DFT results

- amorphous In-Ga oxide (In:Ga = 1:2), O atom (bonded to 1 In and 2 Ga at 1.78 to 2.25 Å), defect-free, quenched sample 4: r²SCAN with semicore states (remark: such values missed their lab check; a learned potential made the glass) quadrupole coupling C_Q of ¹⁷O 4.73 MHz
- bare GaAs(110) surface, Mg atom (bonded to 7 C, and to As of the surface) of intact adsorbed MgCp2, coverage 0.74 per nm²: HSE06 ΔSCF on r²SCAN+rVV10 geometries (remark: not checked against measurements; partly dissociated, with a bond stretched by over 18%) core-level Mg 2p3/2 binding-energy shift (relative to Mg bonded to 10 C in gaseous MgCp2) -1.02 eV
- Si(111), with one OH on each top Si atom, band of the O-H stretch of OH bonded to Hf and Si (2 modes per cell) at the reacting site after the step O-H* + HfCl4 → O-HfCl3* + HCl, 1.2 nm² cell: r²SCAN+rVV10 (remark: not checked against measurements; an idealized termination; the product may have lower forms) infrared intensity (per cell, field normal to the surface) 35 km/mol
- tetragonal P42/nmc HfO2 with Y and P substituting 3.12% and 3.12% of the cations, respectively, stress-free, one quasi-random Hf30YPO64 cell: HSE06 (remark: not checked against measurements; the tetragonal cell is distorted, and is tetragonal only on average) shortest edge of the pseudocubic cell 5.073 Å, middle edge of the pseudocubic cell 5.080 Å, longest edge of the pseudocubic cell 5.194 Å